{"compound": "Si(100)-(2×1), with one H on each dimer atom", "system": "surface Si atom (bonded to 3 Si, and to Si of the adsorbate; 0.1 Å above the adsorbate-free surface's top heavy atom) beside the adsorbed product of the step Si-H* + SiMe3(NMe2) → Si-SiMe3* + HNMe2, coverage 0.85 per nm²", "method": "HSE06 ΔSCF on r2SCAN+rVV10 geometries", "remark": "its lab check passed, but had no case like this; the product may have lower forms", "silicon 2p3/2 ionisation energy referred to the adsorbate-free surface's vacuum level after calibration against a single measured line [eV]": 103.87, "binding energy offset of the silicon 2p3/2 photoemission peak from the substrate's own peak [eV]": -0.04}
{"compound": "low-cristobalite SiO2 (101) facet terminated by single silanols at 4.9/nm²", "system": "Si atom (in a molecule with no bond to the surface; bonded to H and 3 N) of intact adsorbed SiH(NMe2)3, adsorbed at a surface density of 0.61 × 10¹⁴ per cm²", "method": "HSE06 ΔSCF on r2SCAN+rVV10 geometries", "remark": "its lab check passed, but had no case like this", "silicon 2p3/2 ionisation energy referred to the adsorbate-free surface's vacuum level after calibration against a single measured line [eV]": 106.27, "binding energy offset of the silicon 2p3/2 photoemission peak from the substrate's own peak [eV]": -2.42}
{"compound": "clean RuAl(110) surface", "system": "Si atom (in C3H9OSi; bonded to O and 3 C) of reacted SiMe3(OMe) (split into C3H9OSi (on Al and Ru) and CH3 (on Al and Ru)), adsorbed at a surface density of 1.00 × 10¹⁴ per cm²", "method": "r2SCAN ΔSCF on r2SCAN+rVV10 geometries", "remark": "its lab check passed, but had no case like this; other products may be lower", "Si 2p3/2 binding energy (referenced to the Fermi level, calibrated to one measured line) [eV]": 101.06}
{"compound": "clean NiSi(010) (Pnma setting, b the shortest axis)", "system": "surface Si atom (bonded to 4 Ni, and to O of the adsorbate; 0.1 Å above the adsorbate-free surface's top heavy atom; one of 2 alike) beside reacted O2 (split into 2 × O (on Si)), adsorbed at a surface density of 0.89 × 10¹⁴ per cm²", "method": "RPBE ΔSCF on r2SCAN+rVV10 geometries", "remark": "its lab check passed, but had no case like this; the thin slab distorts; the surface is metastable, as it has a lower form; other products may be lower", "Si 2p3/2 binding energy (referenced to the Fermi level, calibrated to one measured line) [eV]": 99.84, "binding energy offset of the silicon 2p3/2 photoemission peak from the substrate's own peak [eV]": 0.16}
{"compound": "amorphous Si3N4 bearing 4.3 NH2 groups and 4.3 NH groups per square nanometer", "system": "surface Si atom (bonded to 4 N, and to N of the adsorbate; 1.7 Å below the adsorbate-free surface's top heavy atom) beside intact adsorbed N2H4, adsorbed at a surface density of 0.86 × 10¹⁴ per cm²", "method": "HSE06 ΔSCF on r2SCAN+rVV10 geometries", "remark": "its lab check passed, but had no case like this; one small patch, and a learned potential made the glass; the surface is metastable, as it has a lower form", "silicon 2p3/2 ionisation energy referred to the adsorbate-free surface's vacuum level after calibration against a single measured line [eV]": 105.44, "binding energy offset of the silicon 2p3/2 photoemission peak from the substrate's own peak [eV]": 0.17}
{"compound": "bare Rh(111)", "system": "Si atom (in SiH; bonded to H, and to 3 Rh of the surface) of reacted SiH3 (split into SiH (on Rh) and 2 × H (on Rh)), coverage 1.01 per nm²", "method": "RPBE ΔSCF on r2SCAN+rVV10 geometries", "remark": "its lab check passed, but had no case like this; other products may be lower", "Si 2p3/2 binding energy (referenced to the Fermi level, calibrated to one measured line) [eV]": 99.13}
{"compound": "bare α-Al2O3 (0001) substrate", "system": "Si atom (in Cl5Si2; bonded to 2 Cl and Si, and to 3 O of the surface) of reacted Si2Cl6 (split into Cl5Si2 (on Al and O) and Cl (on Al)), adsorbed at a surface density of 0.73 × 10¹⁴ per cm²", "method": "PBEsol ΔSCF on r2SCAN+rVV10 geometries", "remark": "its lab check passed, but had no case like this; other products may be lower", "silicon 2p3/2 ionisation energy referred to the adsorbate-free surface's vacuum level after calibration against a single measured line [eV]": 107.67}
{"compound": "pristine C54 TiSi2(001)", "system": "Si atom (bonded to 3 H, and to Si and Ti of the surface) of intact adsorbed Si2H6, adsorbed at a surface density of 0.64 × 10¹⁴ per cm²", "method": "PBEsol ΔSCF on r2SCAN+rVV10 geometries", "remark": "its lab check passed, but had no case like this; the thin slab distorts; the surface is metastable, as it has a lower form; partly dissociated, with a bond stretched by over 18%; at best metastable, as a reacted form is lower", "Si 2p3/2 binding energy (referenced to the Fermi level, calibrated to one measured line) [eV]": 99.96, "binding energy offset of the silicon 2p3/2 photoemission peak from the substrate's own peak [eV]": 0.80}
{"compound": "bare NiAl(110)", "system": "Si atom (bonded to H and Cl, and to 2 Ni of the surface) of intact adsorbed SiH3Cl, coverage 1.08 per nm²", "method": "r2SCAN ΔSCF on r2SCAN+rVV10 geometries", "remark": "its lab check passed, but had no case like this; partly dissociated, with a bond stretched by over 18%; at best metastable, as a reacted form is lower", "Si 2p3/2 binding energy (referenced to the Fermi level, calibrated to one measured line) [eV]": 100.77}
{"compound": "(2×1)-reconstructed Si0.5Ge0.5(100) with each dimer atom capped by a single H", "system": "Si atom (in F2Si; bonded to 2 F, and to Si and Ge of the surface) of reacted SiF2 (inserted into a surface Ge-Si bond), adsorbed at a surface density of 0.82 × 10¹⁴ per cm²", "method": "r2SCAN ΔSCF on r2SCAN+rVV10 geometries", "remark": "its lab check passed, but had no case like this; one random arrangement of the alloy; other products may be lower", "silicon 2p3/2 ionisation energy referred to the adsorbate-free surface's vacuum level after calibration against a single measured line [eV]": 106.29, "binding energy offset of the silicon 2p3/2 photoemission peak from the substrate's own peak [eV]": 2.33, "Si 2p3/2 initial-state shift vs. the substrate line [eV]": 1.26, "ΔBE_final(Si 2p3/2) vs. substrate peak [eV]": 1.07}
{"compound": "bare CoSi2(111), ending in a Si-Co-Si trilayer", "system": "surface Si atom (bonded to 2 Co and Si, and to F and C of the adsorbate; 0.6 Å above the adsorbate-free surface's top heavy atom) beside reacted CF2 (split into CF (on Co and Si) and F (on Si)), coverage 0.91 per nm²", "method": "RPBE ΔSCF on r2SCAN+rVV10 geometries", "remark": "its lab check passed, but had no case like this; other products may be lower", "Si 2p3/2 binding energy (referenced to the Fermi level, calibrated to one measured line) [eV]": 100.06, "binding energy offset of the silicon 2p3/2 photoemission peak from the substrate's own peak [eV]": 0.56}
{"compound": "Ir(111)-(2×2) with 0.25 ML of O in fcc sites", "system": "Si atom (bonded to O and 3 C) of intact adsorbed SiMe3(OMe), adsorbed at a surface density of 0.98 × 10¹⁴ per cm²", "method": "PBEsol ΔSCF on r2SCAN+rVV10 geometries", "remark": "its lab check passed, but had no case like this; a bond of the surface opens", "Si 2p3/2 binding energy (referenced to the Fermi level, calibrated to one measured line) [eV]": 100.52}
{"compound": "gaseous ethoxytrimethylsilane (SiMe3(OEt))", "system": "Si atom (bonded to O and 3 C), isolated molecule", "method": "RPBE ΔSCF on r2SCAN+rVV10 geometries", "Si 2p3/2 XPS binding energy on the vacuum scale with single-line experimental calibration [eV]": 106.15, "Si 2p3/2 core-level shift with respect to Si bound to 4 H atoms in gaseous SiH4 [eV]": -0.95}
{"compound": "hydroxylated monoclinic ZrO2(-111), with 4.5 bridging OH per nm²", "system": "Si atom (in C4H12NSi; bonded to 2 H and N, and to O of the surface) of the adsorbed product of the step O-H* + SiH2(NEt2)2 → O-SiH2(NEt2)* + HNEt2, coverage 0.75 per nm²", "method": "HSE06 ΔSCF on r2SCAN+rVV10 geometries", "remark": "its lab check passed, but had no case like this; the product may have lower forms", "silicon 2p3/2 ionisation energy referred to the adsorbate-free surface's vacuum level after calibration against a single measured line [eV]": 106.17}